Calculated properties

Q: What does PBE0-D3(BJ) give for the gas-phase reaction AlMe2(SiH3) → AlMe2 + SiH3?
A: The Al-Si distance to the leaving ligand in the reactant is 2.464 Å, the total Wiberg-Mayer bond order to the leaving ligand is 0.93, the relaxed force constant of the bond that breaks is 127 N/m, the Bader charge on the leaving ligand in the reactant is -0.68 e and the electronic dissociation energy to unrelaxed fragments is 297 kJ/mol.